Calculated properties

[r²SCAN ΔSCF] amorphous InGaZnO4, O atom (neighbours Zn at 1.93 Å (which has 4 O), Zn at 1.97 Å (4 O), Zn at 2.10 Å (4 O), In at 2.10 Å (5 O); 2.32 Å from the defect) at an O vacancy holding one H (charge -1; as H on metal; the missing O was bonded to 1 Ga and 3 Zn; nearest metals Zn at 1.8 Å, Zn at 1.9 Å, Zn at 2.0 Å, Ga at 3.0 Å and In at 3.3 Å) (remark: not checked against measurements; a learned potential made the glass; it may ionize in a larger cell; metals trap two of the electrons, and in HSE06 such forms are almost never as stable as charge +1; without the cell's charged background, about 0.2 eV higher per unit of positive charge): O 1s chemical shift in binding energy, referenced to the average of all O sites in the defect-free film = -0.79 eV